CaAuGaO4 (C2/c)
functional: r²SCAN
crystal density: 6.67 g/cm³
signed distance to the hull of all other phases (positive above): 34 meV per atom
atomization energy per atom: 4.63 eV atom⁻¹

MgZn2O3 (Cc)
functional: r²SCAN
crystal density: 4.76 g/cm³
atomization energy per atom: 4.23 eV atom⁻¹

LiYTeS (P3m1)
functional: r²SCAN+rVV10
crystal density: 4.03 g/cm³
atomization energy per atom: 4.69 eV atom⁻¹

Bi3GaSe6 (P2_1/m)
functional: r²SCAN+rVV10
crystal density: 6.71 g/cm³
signed distance to the hull of all other phases (positive above): 57 meV per atom
atomization energy per atom: 3.13 eV atom⁻¹

Bi2NiHfO6 (R-3m)
functional: r²SCAN+U+rVV10
crystal density: 9.09 g/cm³
signed distance to the hull of all other phases (positive above): 195 meV per atom

Mg3SbP (Pnma)
functional: r²SCAN+rVV10
crystal density: 3.24 g/cm³
signed distance to the hull of all other phases (positive above): 43 meV per atom
atomization energy per atom: 2.97 eV atom⁻¹

BiNbO5 (P-1)
functional: r²SCAN+rVV10
crystal density: 6.56 g/cm³
signed distance to the hull of all other phases (positive above): 36 meV per atom
atomization energy per atom: 5.36 eV atom⁻¹

SrFe2SiO5 (P6_3)
functional: r²SCAN+U
crystal density: 4.24 g/cm³
signed distance to the hull of all other phases (positive above): 98 meV per atom

KPbP (P6_3mc)
functional: r²SCAN+rVV10
crystal density: 5.02 g/cm³
signed distance to the hull of all other phases (positive above): 8 meV per atom
atomization energy per atom: 2.92 eV atom⁻¹

rock-salt calcium telluride
functional: r²SCAN
crystal density: 4.29 g/cm³
atomization energy per atom: 4.10 eV atom⁻¹
experiment: density = 4.33 g/cm³ (B1), cohesive energy = 662 kJ/mol (heats of formation)

TiVO3 (Pnma)
functional: r²SCAN+U
crystal density: 4.85 g/cm³
signed distance to the hull of all other phases (positive above): 145 meV per atom
electronic density of states at the Fermi level N(E_F): 0.23 per eV per atom

Ca2LuY2Co5C5 (P4_2/mmc)
functional: r²SCAN
crystal density: 5.64 g/cm³
signed distance to the hull of all other phases (positive above): 97 meV per atom
atomization energy per atom: 5.42 eV atom⁻¹
electronic density of states at the Fermi level N(E_F): 0.55 per eV per atom

Ti2MnSb3 (P6_3/mmc)
functional: r²SCAN
crystal density: 6.51 g/cm³
signed distance to the hull of all other phases (positive above): 2 meV per atom
atomization energy per atom: 3.84 eV atom⁻¹
electronic density of states at the Fermi level N(E_F): 0.38 per eV per atom

Th2FeC2 (I4/mmm)
functional: r²SCAN
crystal density: 10.02 g/cm³
signed distance to the hull of all other phases (positive above): -39 meV per atom
atomization energy per atom: 6.72 eV atom⁻¹
electronic density of states at the Fermi level N(E_F): 0.26 per eV per atom

TiRuTeO7 (C222_1)
functional: r²SCAN+rVV10
crystal density: 6.03 g/cm³
atomization energy per atom: 5.18 eV atom⁻¹

MnV5Te6 (P-31m)
functional: r²SCAN+rVV10
crystal density: 6.49 g/cm³
signed distance to the hull of all other phases (positive above): 6 meV per atom
atomization energy per atom: 4.19 eV atom⁻¹

epsilon-diiron nitride
functional: r²SCAN
crystal density: 6.90 g/cm³
atomization energy per atom: 4.71 eV atom⁻¹
electronic density of states at the Fermi level N(E_F): 0.469 per eV per atom
experiment: Fe2N (phase not stated): density = 7.08 g/cm³ (X-ray density)

MgReN3 (C2/c)
functional: r²SCAN
crystal density: 6.25 g/cm³
atomization energy per atom: 5.13 eV atom⁻¹

Zr2SbAsTe2 (Pmmn)
functional: r²SCAN
crystal density: 7.20 g/cm³
signed distance to the hull of all other phases (positive above): 38 meV per atom
atomization energy per atom: 4.51 eV atom⁻¹
electronic density of states at the Fermi level N(E_F): 0.15 per eV per atom

K8MnGa7O16(OH)4 (P1)
functional: r²SCAN
crystal density: 3.25 g/cm³
signed distance to the hull of all other phases (positive above): 25 meV per atom
atomization energy per atom: 4.19 eV atom⁻¹

La8MgCo6 (R-3)
functional: r²SCAN
crystal density: 6.28 g/cm³
atomization energy per atom: 4.06 eV atom⁻¹
electronic density of states at the Fermi level N(E_F): 0.67 per eV per atom

BaSr2As2 (P-3m1)
functional: r²SCAN
crystal density: 4.21 g/cm³
atomization energy per atom: 3.63 eV atom⁻¹

Hf2Mo (Cmcm)
functional: r²SCAN
crystal density: 12.74 g/cm³
atomization energy per atom: 6.15 eV atom⁻¹
electronic density of states at the Fermi level N(E_F): 0.922 per eV per atom

TiGe5 (I4/mcm)
functional: r²SCAN
crystal density: 6.12 g/cm³
signed distance to the hull of all other phases (positive above): 265 meV per atom
atomization energy per atom: 3.97 eV atom⁻¹
electronic density of states at the Fermi level N(E_F): 0.48 per eV per atom

Zn5CN2 (P222_1)
functional: r²SCAN+rVV10
crystal density: 5.64 g/cm³
signed distance to the hull of all other phases (positive above): 36 meV per atom
atomization energy per atom: 3.26 eV atom⁻¹
electronic density of states at the Fermi level N(E_F): 0.10 per eV per atom

Ni3RuSb3 (P2_1/m)
functional: r²SCAN+rVV10
crystal density: 9.23 g/cm³
signed distance to the hull of all other phases (positive above): 44 meV per atom
atomization energy per atom: 4.45 eV atom⁻¹
electronic density of states at the Fermi level N(E_F): 0.50 per eV per atom

Al2BiSb (Pna2_1)
functional: r²SCAN+rVV10
crystal density: 5.25 g/cm³
signed distance to the hull of all other phases (positive above): 23 meV per atom
atomization energy per atom: 3.30 eV atom⁻¹

LiBa4AlMo2O12 (Fd-3m)
functional: r²SCAN
crystal density: 6.22 g/cm³
signed distance to the hull of all other phases (positive above): 12 meV per atom
atomization energy per atom: 5.76 eV atom⁻¹

titanium dioxide-II (Pbcn)
functional: r²SCAN
crystal density: 4.33 g/cm³
signed distance to the hull of all other phases (positive above): 8 meV per atom
atomization energy per atom: 6.76 eV atom⁻¹
experiment: density = 4.33 g/cm³ (columbite TiO2-II); TiO2 (phase not stated): cohesive energy = 6.45 eV per atom (heats of formation)

NiPd2F6 (Pbca)
functional: r²SCAN+U+rVV10
crystal density: 6.15 g/cm³
signed distance to the hull of all other phases (positive above): 14 meV per atom

NaTcO(AsO4) (Pna2_1)
functional: r²SCAN
crystal density: 4.06 g/cm³
signed distance to the hull of all other phases (positive above): 31 meV per atom
atomization energy per atom: 4.69 eV atom⁻¹

SrZr2VN5 (P2_1)
functional: r²SCAN
crystal density: 5.60 g/cm³
signed distance to the hull of all other phases (positive above): 45 meV per atom
atomization energy per atom: 6.14 eV atom⁻¹